DFT results

[optB88-vdW//r2SCAN+rVV10] amorphous Si3N4 with 4.3 NH2 and 4.3 NH per 100 Å² of surface, MoCl5 adsorbed on a full inhibitor layer of acetic acid (bound by AcOH + NH2* → C2H3O2* + NH3; 4.3 per nm²), less one molecule per cell,, 1.16 nm² supercell (remark: not checked against measurements; one patch of a glass that a learned potential made; the slab has a lower form): molecular adsorption energy (negative if bound) = -1.40 eV
[r2SCAN+rVV10] bare (110) face of tungsten, tetrakis(dimethylamido)hafnium adsorbed on a full inhibitor layer of 1,2-ethanedithiol (bound by ethanedithiol → C2H4* + 2 S* + H2; 2.0 per nm²), 1.48 nm² supercell (remark: not checked against measurements; the inhibitors move aside, over an unknown barrier): molecular adsorption energy (negative if bound) = -1.09 eV
[rev-vdW-DF2//r2SCAN+rVV10] non-crystalline Al2O3 with 7.2 surface OH groups per square nanometer, tricarbonyl(cycloheptatriene)molybdenum adsorbed, 1.11 nm² supercell (remark: not checked against measurements; one patch of a glass that a learned potential made; the slab has a lower form): molecular adsorption energy (negative if bound) = -1.00 eV
[HSE06-D3(BJ)//r2SCAN+rVV10] non-crystalline SiO2 with 4.1 surface OH groups per square nanometer, tricarbonyl(trimethylenemethane)ruthenium adsorbed on a full inhibitor layer of benzotriazole (bound by benzotriazole + OH* → C6H4N3* + H2O; 2.1 per nm²), less one molecule per cell,, 1.45 nm² supercell (remark: not checked against measurements; one patch of a glass that a learned potential made; the reference layer relaxed to a lower form; the slab has a lower form): molecular adsorption energy (negative if bound) = -0.78 eV
[optB88-vdW//r2SCAN+rVV10] bare Ru(0001), HfI4 adsorbed on a full inhibitor layer of (dimethylamino)trimethylsilane (bound by SiMe3(NMe2) → SiC5H14N* + ½ H2; 1.9 per nm²), less one molecule per cell,, 1.57 nm² cell (remark: not checked against measurements): molecular adsorption energy (negative if bound) = -4.28 eV
[optB88-vdW//r2SCAN+rVV10] bare (111) face of copper, tetrakis(dimethylamido)hafnium adsorbed on a full inhibitor layer of 3-hexyne (bound by hexyne → C6H9* + ½ H2; 2.7 per nm²), 1.48 nm² supercell (remark: not checked against measurements): molecular adsorption energy (negative if bound) = -0.84 eV
[r2SCAN+rVV10] non-crystalline Ta2O5 with 4.7 surface OH groups per square nanometer, tricarbonyl(trimethylenemethane)ruthenium adsorbed on a full inhibitor layer of trimethoxy(propyl)silane (bound by Si(nPr)(OMe)3 + H* → SiC5H13O2* + CH4O; 1.6 per nm²), 1.27 nm² supercell (remark: not checked against measurements; one patch of a glass that a learned potential made; the slab has a lower form): molecular adsorption energy (negative if bound) = -0.70 eV
[rev-vdW-DF2//r2SCAN+rVV10] bare TiN(100), (2,4-dimethylpentadienyl)(ethylcyclopentadienyl)ruthenium adsorbed on a full inhibitor layer of 3-hexyne (bound by hexyne → C6H9* + ½ H2; 2.8 per nm²), less one molecule per cell,, 1.78 nm² cell (remark: not checked against measurements; its electronic state is in doubt): molecular adsorption energy (negative if bound) = -0.81 eV
[optB88-vdW//r2SCAN+rVV10] bare Mo(110), MoCl5 adsorbed on a full inhibitor layer of aniline (bound by aniline → C6H6N* + ½ H2; 2.6 per nm²), 1.54 nm² cell (remark: not checked against measurements; the adsorbed precursor is ionized, so this holds only at about one per cell): molecular adsorption energy (negative if bound) = -2.09 eV
[HSE06-D3(BJ)//r2SCAN+rVV10] non-crystalline HfO2 with 6.7 surface OH groups per square nanometer, HfCl4 adsorbed on a full inhibitor layer of iodoethane (bound by EtI → C2H5* + I*; 1.7 per nm²), less one molecule per cell,, 1.19 nm² supercell (remark: not checked against measurements; includes a rearrangement of the surface; one patch of a glass that a learned potential made): molecular adsorption energy (negative if bound) = -2.72 eV